When the aqueous reaction Si(NH$_{2}$)(OH)$_{2}$-NH$_{2}$ + OH⁻ (Si–N scission, SiN_x cluster model) (extra explicit waters: 3, etchant: 1 M, mechanism: associative) is calculated with r²SCAN-D4/SMD//B3LYP-D4 (remark: this method missed its lab check), the Gibbs energy change ΔG for forming the prereaction complex from the separated reactants at 25 °C is -3.7 kJ/mol, the first transition-state free energy with respect to infinitely separated reactants (silicon–oxygen bond formation and hydrogen transfer, 25 °C) is 44.8 kJ/mol, the free-energy difference at 25 °C (first intermediate, an adduct, minus separated reactants) is 20.7 kJ/mol, the ΔG of TS2 vs. separated reactants (H transfer, 25 °C) is 25.7 kJ/mol, the ΔG of the second intermediate vs. separated reactants (adduct, 25 °C) is 3.6 kJ/mol and the ΔG(TS3, H transfer) vs. separated reactants at 25 °C is 8.4 kJ/mol.
When the band of the antisymmetric C-H stretch of CH3 bonded to Si (6 modes per cell) at the reacting site after the step O-H* + SiMe3(NMe2) → O-SiMe3* + HNMe2 on Ge(100)-(2×1), with one OH and one H on each dimer, and every OH on the same side of the row (1.3 nm² cell) is calculated with PBEsol (remark: not checked against measurements; the product may have lower forms), the infrared intensity per cell for polarization perpendicular to the surface is 7.5 km/mol.
When the reaction BH2* → BH* + H* (decomposition of an adsorbed fragment; the group's H moves to a surface Si atom that is three or more bonds from its site, and its B atom bonds to a surface Ge atom that is bonded to its site) at the two atoms of one dimer (Ge-BH2 and Ge-H) on otherwise clean Si(001)-(2×1) surface (2.36 nm² surface cell) is calculated with HSE06-D3(BJ)//r²SCAN+rVV10 (remark: r2SCAN+rVV10 missed its lab check on barriers; a state with two lone dangling bonds may have a lower, spin-polarized form; the surface rearranged as it relaxed), the activation barrier is 1.60 eV and the reverse activation barrier E$_{a}$(rev) is 1.29 eV.
When Mo3Al in Pm-3n (0.2 at.% excess Al) is calculated with PBEsol + dilute-defect thermodynamics (remark: the same calculation in r2SCAN missed its lab check on diffusion in compounds), the E$_{a}$,eff(V_Al, 300 °C), formation plus migration is 8.24 eV, the E$_{a}$,eff(V_Mo, 300 °C), formation plus migration is 4.46 eV, the E$_{a}$ = E$_{f}$ + E$_{m}$ for diffusion mediated by Al antisite-vacancy pairs at 300 °C, effective value is 5.52 eV, the E$_{a}$ = E$_{f}$ + E$_{m}$ for diffusion mediated by Mo antisite-vacancy pairs at 300 °C, effective value is 10.59 eV, the apparent activation energy for interstitial-mediated diffusion at 300 °C, Al interstitial, formation plus migration is 6.25 eV and the apparent activation energy for interstitial-mediated diffusion at 300 °C, Mo interstitial, formation plus migration is 8.28 eV.
When H$_{2}$/Rh(211) is calculated with r²SCAN+rVV10//rev-vdW-DF2 (remark: the same calculation in rev-vdW-DF2 missed its lab check on binding energies; the slab's lower magnetic state isn't used), the harmonic Gibbs free energy of adsorption at 10 Pa and 200 °C is 0.16 eV, the harmonic Gibbs free energy of adsorption at 10 Pa and 300 °C is 0.35 eV and the harmonic Gibbs free energy of adsorption at 10 Pa and 400 °C is 0.54 eV.
We ran r²SCAN+rVV10 on P21/c Hf$_{0.5}$Zr$_{0.5}$O$_{2}$ with 6.25% of the cations replaced by La, charge-balanced by O vacancies at 1.56% site concentration (film constrained in plane to the (001) net of the polar phase, biaxially strained by +3%, own lowest-energy orientation, alloy modeled by one Hf$_{15}$Zr$_{15}$La$_{2}$O$_{63}$ SQS) and found that its effective number of nearest neighbors of La is 6.1, its mean bond length of lanthanum atoms is 2.361 Å, its effective number of nearest neighbors of Hf is 6.5, its mean bond length of hafnium atoms is 2.131 Å, its effective number of nearest neighbors of Zr is 6.5 and its mean bond length of zirconium atoms is 2.143 Å.
When decomposition of adsorbed CNH to adsorbed NH and adsorbed atomic carbon on Al-terminated Al$_{3}$Ta(110) is calculated with rev-vdW-DF2, the C-N bond length in the transition state (breaking bond) is 2.08 Å, the magnitude of the imaginary vibrational wavenumber at the saddle point, slab kept rigid is 412 cm-1, the net Bader charge of the adsorbate at the transition state is -3.16 e and the ZPE correction to the forward barrier is -0.05 eV.
When the band of the O-H stretch of OH bonded to Hf (one mode per cell) at the reacting site before the step O-H* + SiMe3(NMe2) → O-SiMe3* + HNMe2 on hydroxylated monoclinic HfO$_{2}$($\bar{1}$11) slab carrying 2.3 bridging and 2.3 terminal OH groups per square nanometer (cell area 1.3 nm²) is calculated with r²SCAN+rVV10 (remark: not checked against measurements), the infrared intensity per cell for polarization perpendicular to the surface is 13 km/mol.